1. (V_O + S) complex near the SiO2/4H-SiC interface, polar faces, 0.9 Å into the amorphous SiO2 from interface 1, the Si face, (0001), of 4H-SiC against SiO2: HSE06 (remark: one site in one model; not checked against measurements) passivation reaction energy (negative if exothermic) exchanging atoms with orthorhombic S8 (Fermi level at mid-gap of 4H-SiC) -0.60 eV, passivation reaction energy (negative if exothermic) from H2S, releasing H2 (Fermi level at mid-gap of 4H-SiC) -0.18 eV
2. reaction Si2Cl6* → 2 SiCl3* on Si-terminated NiSi2(111) precovered with 7.8 Cl per nm², 1.15 nm² cell: optB88-vdW//rev-vdW-DF2 (remark: the same calculation in rev-vdW-DF2 missed its lab check on clean surfaces' barriers; only an estimate, as no saddle converged; the clean surface's value is doubtful; it binds differently on the clean surface) ΔETS relative to the clean surface (gas-phase reference for both) 2.07 eV
3. In interstitial near the amorphous HfO2/amorphous InGaZn4O7 interface, 6.8 Å into the amorphous InGaZn4O7 from interface 1, bonded to 5 O at charge +3: HISS (remark: one site in one model; shallow levels aren't counted; includes a wider rearrangement of the stack; the defect moves or rebonds away from this site) stable charge state across the a-InGaZn4O7 band gap 3 e
4. interstitial H near the interface of SiO2 on Si0.75Ge0.25(001) strained to Si, 1.0 Å into the amorphous SiO2 from interface 2, bonded to 1 O at charge +1, bonded to 1 Si at charge -1: HSE06 (remark: one site in one model; its rebonding leaves an atom further out short of a bond; this method missed its lab check) effective U for charge state 0 -0.03 eV
5. fluorinated wurtzite ZnO(10-10) with 11.9 F per nm², C atom (bonded to H, O and 2 C) of intact adsorbed iPrOH, coverage 0.75 per nm²: r2SCAN+rVV10 (remark: the surface is metastable, as it has a lower form; a bond of the surface opens) internuclear distance of the carbon-hydrogen bond 1.09 Å, internuclear distance of the carbon-oxygen bond 1.47 Å, bond length d(C-C) 1.51 Å, height relative to the topmost heavy atom of the surface before adsorption 2.3 Å
6. (0001) surface of α-Al2O3, hydroxylated with 15.3 bridging OH per nm², reaction O-H* + Ta(OEt)5 → O-Ta(OEt)4* + EtOH (first ligand exchange), 1.37 nm² cell: rev-vdW-DF2//r2SCAN+rVV10 (remark: r2SCAN+rVV10 missed its lab check on barriers; the path ends above the lowest product, and the step's own rise may be far lower) overall barrier Eb (biggest climb from any state to a downstream state, up to and including desorption) 1.52 eV
7. MgAl2O4 spinel (space group Fd-3m), interstitial Co: r²SCAN nearest-neighbour Co–O distance, charge state +4 1.88 Å, nearest-neighbour Co–O distance, charge state +3 1.90 Å, nearest-neighbour Co–O distance, charge state +2 1.89 Å, nearest-neighbour Co–O distance, charge state +1 1.98 Å, nearest-neighbour Co–O distance, charge state 0 1.86 Å, nearest-neighbour Co–O distance, charge state -1 1.91 Å
8. monoclinic HfO2, Hf-site Ba next to the Li interstitial, charge 0, spin 1/2, about C1 symmetry, nucleus: O with 3 Hf at 2.04 to 2.12 Å, 2.63 Å from the atom with the most spin: PBEsol on HSE06 geometries (remark: this charge is never the stable one) ¹⁷O isotropic hyperfine coupling constant -5.54 MHz, ¹⁷O anisotropic HFCC A_aniso (A∥ = A_iso + 2A_aniso) -6.14 MHz, ¹⁷O quadrupolar coupling constant CQ -0.50 MHz, spin density integrated over the atom's Voronoi cell 0.037 electrons
9. AlSb (space group F-43m), Sb on Al's site at the Al core of the 90° Shockley partial, Burgers vector 1/6⟨112⟩, line along ⟨110⟩, glide plane (111), core structure: glide set, with the double-period reconstruction, one defect per 17.5 Å of line: dielectric-dependent r2SCAN hybrid on r2SCAN geometries (remark: the same calculation in r2SCAN missed its lab check in Si; includes the potential of a charged line, which depends on the cell) binding energy to the dislocation in charge state +1 (positive = attractive) 1.44 eV
10. the aqueous cleavage of the Si-Ge bond of Si(OH)2-Ge on an edge of a ten-atom cage cut from silicon and capped with H, as on a (100) face, with Si elsewhere (a cluster model of SiGe) by HF2⁻, 3 further explicit waters, etchant at 1 mol/L, associative path: ωB97M-V/SMD//B3LYP-D4 (remark: this method missed its lab check) electronic energy of the entrance-channel complex relative to the separated-reactant asymptote -49.8 kJ/mol, Eel(TS1, Si-F formation) − Eel(separated reactants) -27.9 kJ/mol, relative electronic energy of the first intermediate (adduct, separated reactants = 0) -52.4 kJ/mol, electronic energy of TS2 (Si-Ge bond cleavage) relative to the separated reactants -50.1 kJ/mol, ΔEel(separated reactants → IM2, bond broken and new group on the central atom) -64.4 kJ/mol, electronic energy of TS3 (H transfer) relative to the separated reactants -29.0 kJ/mol
11. monoclinic ZrO2 (space group #14), Zr-site Sc, net spin 2 μB at charge +1 and 1 μB at charge 0, in a metastable form at charge 0: HISS (remark: the same atoms are lower as another defect; the host also self-traps holes; from an extrapolated curve; such barriers missed their lab check, and real ones can be far lower) classical barrier for hole capture at charge state 0 (configuration-coordinate diagram) 0.04 eV, hole capture barrier from Marcus theory (initial charge state 0) 0.04 eV
12. cubic Y2O3 (space group #206), Y-site Al next to the O self-interstitial, charge -2, C1 symmetry, local vibrational mode: the highest of 5, shared by the defect's O and Al: HSE06 at r2SCAN's lattice (remark: its lab check passed, but had no case like this) vibrational frequency in the harmonic approximation 789 cm^-1